crystal & symmetry & functional & C$_{44}$ [GPa] \\
\hline
B$_{2}$NP & P-6m2, hexagonal & DFT (LDA) & 10.03 \\